Formula & Space group & Case & Theory & Remark & Result \\
\hline
diamond-cubic germanium & Fd-3m & substitutional O impurity (O$_{\mathrm{Ge}}$), at the measured lattice, charge 0, C2v symmetry & DFT (r2SCAN) & - & mean distance from O to 2 Ge neighbours (for the defect's O, 64-site cell, one k-point) 1.854 Å; net spin moment 0 μB \\
amorphous In-Ga-Zn oxide (In:Ga:Zn = 3:1:1) & - & In atom (bonded to 5 O; 3.98 Å from the defect) at interstitial H (charge -1; as a hydroxyl; nearest metals In at 2.4 Å, In at 2.5 Å, In at 2.9 Å, Ga at 2.9 Å and Ga at 3.3 Å) & HSE06 on r2SCAN geometries & such values missed their lab check, which had only other elements; a learned potential made the glass; metals trap two of the electrons, and in HSE06 such forms are almost never as stable as charge +1 & quadrupole coupling C_Q of ¹¹⁵In -81 MHz \\
amorphous oxide of In and Ga in the atomic ratio 3:1 & - & H atom (of a hydroxyl; nearest O at 0.970 and 2.40 Å; its O has In at 2.08 Å (which has 5 O), In at 2.19 Å (6 O)) at interstitial H (charge +1; as a hydroxyl; nearest metals In at 2.6 Å, In at 2.6 Å, Ga at 2.8 Å, In at 2.8 Å and In at 3.2 Å) & HSE06 on r2SCAN geometries & such values missed their lab check, which had only other elements; a learned potential made the glass; includes a lasting rearrangement of the glass & quadrupole coupling C_Q of ²H 0.289 MHz; field-gradient asymmetry η 0.02 \\
amorphous In-Ga oxide (In:Ga = 1:1) & - & Ga atom (bonded to 4 O at 1.80 to 1.88 Å), defect-free, quenched sample 4 & r2SCAN with semicore states & such values missed their lab check; a learned potential made the glass & quadrupole coupling C_Q of ⁷¹Ga 8.7 MHz \\
In & I4/mmm & body-centred tetragonal structure, in tension along [110], other stresses relaxed & DFT-PBEsol & in r2SCAN the structure is unstable, or nearly so, even before it's strained; so low a stress is rough, and there may be a later peak & true tensile stress (at 2.3% tensile strain) 0.11 GPa; true tensile stress (at 2.5% tensile strain) 0.09 GPa; true tensile stress (at 5% tensile strain) -0.11 GPa \\
2-atom Ir cluster on hydroxylated monoclinic HfO2(-111), with 2.3 terminal OH and 2.3 bridging OH per nm² & - & lowest form found, including any reaction with the surface & r2SCAN+rVV10 & this method missed its lab check; it reacts with the surface, and a lower structure may well be missing & binding energy per atom against isolated adatoms (positive if bound) 0.56 eV; energy per atom relative to the bulk metal 3.46 eV; binding energy per atom against free atoms (positive if bound) 4.12 eV \\
elementary step MoOCl$_4$* → MoOCl$_3$* + Cl* on β-Mo$_2$N(001) (Mo/N termination) & - & - & optB88-vdW//rev-vdW-DF2 & the same calculation in rev-vdW-DF2 missed its lab check; it probably has a faster way to split & activation barrier from the adsorbed reactant 0.11 eV; energy of the transition state relative to the gas-phase reactant -6.20 eV \\
InGaZnO$_4$ in the amorphous phase & - & O atom (neighbours Ga at 1.86 Å (which has 4 O), Ga at 2.04 Å (5 O), In at 2.15 Å (6 O)), defect-free, quenched sample 3, 1 eV broadening, energy scale calibrated to ZnO's measured peak & LAK with a full core hole on r2SCAN geometries & such values missed their lab check; a learned potential made the glass & onset of the O K-edge absorption (where the cross-section reaches 0.25 Mb) 531.38 eV; centroid of the O K-edge absorption (over 528 to 548 eV) 538.40 eV; peak energy of the O K-edge absorption (1st of 2 peaks) 534.3 eV; peak energy of the O K-edge absorption (2nd of 2 peaks) 539.4 eV \\
fcc Ir(111) / 4 atomic planes of fcc Rh(111) / fcc Ir(111) junction & - & listed from the bottom up, strained by up to 0.8%, close-packed rows parallel, the two leads aligned & PBEsol + Landauer transport & the same calculation in r2SCAN missed its lab check on sharp joins of pure metals; an idealized interface & specific resistance 0.0509 fΩ m²; mean electron reflection probability 8.93 %; Landauer conductance per area 1.755 ×10¹⁵ S/m² \\
unpassivated Si(100) with a p(2×2) asymmetric-dimer structure compared to a-Al$_2$O$_3$ with 7.2 OH sites per square nanometer & - & initial uptake of (tert-butyl)phosphine with no inhibitor, precursor at 10 Pa & transition-state theory on optB88-vdW//r2SCAN+rVV10 (no better than guessing on published processes) & r2SCAN+rVV10 missed its lab check on sticking probabilities; first steps on ideal surfaces, not a film's selectivity; one patch of a glass that a learned potential made; the limits are for a further step that takes 1 s or no time; the slab has a lower form; this approach missed its lab check on selectivity; uptake on Al2O3 may be too low; uptake on bare Si may be too low & lower limit of log10 of the uptake rate on bare Si over that on Al2O3 (400 °C) 7.8; lower limit of log10 of the uptake rate on bare Si over that on Al2O3 (500 °C) 5.9; lower limit of log10 of the uptake rate on bare Si over that on Al2O3 (600 °C) 5.2; upper limit of log10 of the uptake rate on bare Si over that on Al2O3 (400 °C) 16.5; upper limit of log10 of the uptake rate on bare Si over that on Al2O3 (500 °C) 15.0; upper limit of log10 of the uptake rate on bare Si over that on Al2O3 (600 °C) 13.9 \\
gaseous Si(CH2Ph)F3 & - & name: (benzyl)trifluorosilane & ωB97X-D3(BJ) & - & Hirshfeld charge on the Si atom 0.58 e; Hirshfeld charge on the benzyl ligand -0.01 e; Hirshfeld charge on each F atom -0.19 e \\
amorphous oxide of Ga and Zn in the atomic ratio 2:1 & - & O atom (neighbours Ga at 1.86 Å (which has 4 O), Ga at 1.89 Å (4 O), Ga at 2.20 Å (4 O); 1.62 Å from the defect) at an O vacancy (charge +1; the missing O was bonded to 3 Ga; nearest metals Ga at 1.6 Å, Ga at 1.9 Å, Ga at 2.1 Å, Zn at 3.2 Å and Ga at 3.2 Å) & LAK on r2SCAN geometries & a learned potential made the glass; this form is never the stable one in HSE06 & net s spin on the atom (in its PAW sphere) 0.013 electrons; net p spin on the atom (in its PAW sphere) 0.082 electrons \\
near-interface Si dangling bond with three N back-bonds at Si$_3$N$_4$ on both polar faces of Al$_{0.25}$Ga$_{0.75}$N & - & 1.0 Å into the amorphous Si3N4 from interface 2, the N face, (000-1), of Al0.25Ga0.75N against Si3N4, Fermi level at the VBM of Al0.25Ga0.75N, against H2 molecules & hybrid DFT (HSE06) & one site in one model; not checked against measurements & formation energy from the H-passivated site (charge +1) -1.56 eV; formation energy from the H-passivated site (charge 0) 1.67 eV; formation energy from the H-passivated site (charge -1) 5.11 eV \\
the gas-phase dissociative ionization e⁻ + TaBr2 → TaBr + Br⁺ + 2 e⁻ & - & - & r2SCAN-D4//ωB97X-D3(BJ) & not checked against measurements; includes a large, rough spin-orbit shift; a ground state's spin is unsure & thermochemical threshold energy at 0 K 16.64 eV \\
the aqueous equilibrium [VOF3(OH)(H2O)]⁻ + HF ⇌ [VOF4(H2O)]⁻ + H2O & - & - & ωB97M-V/C-PCM//B3LYP-D4 with no outer waters & not checked against measurements, and ωB97M-V/SMD's mean absolute error on binding constants is 8.1 log units & log10 of the equilibrium constant at 25 °C 6.8 \\
(101)-oriented alpha-cristobalite SiO$_2$ with 4.9 Q3 Si-OH surface sites per nm² & - & band of the Si-O stretch of OH bonded to Hf and Si (mixed with the motion of the slab's own bonds; one mode per cell) at the reacting site after the step Hf-O-H* + SiCl4 → Hf-O-SiCl3* + HCl (earlier: HfCl4 binds at O-H and loses Cl as HCl, then H2O replaces the grafted group's Cl with OH, releasing HCl (three times)), 1.6 nm² cell & r2SCAN+rVV10 & not checked against measurements; the product may have lower forms & infrared intensity (per cell, field normal to the surface) 52 km/mol \\
indium nitride & P6$_3$mc & I$_2$ stacking fault on (0001), under 2% compressive biaxial strain in the plane & PBEsol on r2SCAN geometries & - & step in an electron's potential energy across the fault (going towards the cation face) -0.114 eV \\
monoclinic (P21/c) ZrO2 with Al on 6.25% of the cation sites and compensating vacancies on 1.56% of the O sites & - & stress-free, one quasi-random Zr30Al2O63 cell & DFT-PBEsol & not checked against measurements & shortest edge of the pseudocubic cell 5.125 Å; middle edge of the pseudocubic cell 5.170 Å; longest edge of the pseudocubic cell 5.297 Å \\
gaseous Ni(OH)(Me-amd) & - & name: (N,N'-dimethylacetamidinato)(hydroxo)nickel & B2GP-PLYP-D3(BJ)//ωB97X-D3(BJ) & not checked against measurements & vertical ionization energy 7.88 eV \\
aqueous-phase acidic hydrolysis of the silicon–nitrogen bond by H$_3$O⁺ in silicon nitride modeled as the Si(NH$_2$)$_2$F-NHSiH$_3$ cluster & - & 3 further explicit waters, etchant at 1 mol/L, associative path & PBE0-D3(BJ)/SMD//B3LYP-D4 & this method missed its lab check & Gibbs energy of the reactant complex relative to the separated reactants (25 °C) -7.6 kJ/mol; Gibbs energy of the first transition state relative to the separated reactants (Si-O forms, 25 °C) 9.5 kJ/mol; Gibbs energy of the first intermediate relative to the separated reactants (adduct, 25 °C) -12.2 kJ/mol; Gibbs energy of the second transition state relative to the separated reactants (H transfer, 25 °C) -13.7 kJ/mol; Gibbs energy of the second intermediate relative to the separated reactants (adduct, 25 °C) -22.9 kJ/mol; Gibbs energy of the third intermediate relative to the separated reactants (adduct, 25 °C) -64.1 kJ/mol \\
gaseous Fe(iPr-amd) & - & name: (N,N'-diisopropylacetamidinato)iron & ωB97M-V//ωB97X-D3(BJ) & the quartet is spin-contaminated, so the true gap may differ much; a ground state's spin is unsure & electronic energy of the quartet relative to the sextet 0.00 eV \\
O at an interstitial site in amorphous In-Ga-Zn oxide (In:Ga:Zn = 1:1:2 at. ratio) & - & charge 0, as a peroxide ion, with O bonded to In at 2.17 Å, Zn at 2.25 Å, In at 2.31 Å, and O bonded to Zn at 1.95 Å, In at 2.12 Å & DFT (r2SCAN) & a learned potential made the glass & O-O bond length 1.487 Å; highest harmonic wavenumber of the defect's atoms, with the host held 882 cm-1; mean Bader charge of that O -0.71 e \\
clean GaN(0001)-2×2 with Ga adatoms & - & band of the bend of GaH bonded to three N (mixed with the wag of H bonded to two Ga; 2 modes per cell) at the reacting site after the step H2(g) → H* + H* (at an adatom and the nearest rest atom (bare Ga and bare Ga)), 1.0 nm² cell & r2SCAN+rVV10 & the product may have lower forms; less sure, as it couples to atoms that were held & harmonic wavenumber (intensity-weighted mean) 584 cm-1; harmonic wavenumber with D in place of H 414 cm-1 \\
iridium & Fm-3m & unsupported (100) film with a thickness of 0.77 nm, made, 4 atomic layers, with 6.7 N atoms/nm² adsorbed in an ordered layer on the top face & PBEsol on rescaled r2SCAN geometries & this method missed its lab check on elements' work functions & work function (mean of the top and bottom faces) 5.49 eV \\